{"formula": "w-aluminum nitride", "case": "Zr_Al-Hᵢ associate, q = -1, S = 1/2, approximate Cs symmetry", "xc": "HSE", "N↑ − N↓ summed over all Al atoms [electrons]": 0.18, "N↑ − N↓ summed over all H atoms [electrons]": 0.07, "N↑ − N↓ summed over all N atoms [electrons]": 0.23, "N↑ − N↓ summed over all Zr atoms [electrons]": 0.52}
{"formula": "alpha-alumina", "sg": "R3̄c, rhombohedral", "case": "Si_Al-Oᵢ associate, defect charge 0, electron spin 1/2, point symmetry ~C1", "xc": "r²SCAN on HSE06 geometries", "remark": "this charge is never the stable one", "N↑ − N↓ summed over all Al atoms [electrons]": -0.01, "N↑ − N↓ summed over all O atoms [electrons]": 1.01, "N↑ − N↓ summed over all Si atoms [electrons]": 0.01}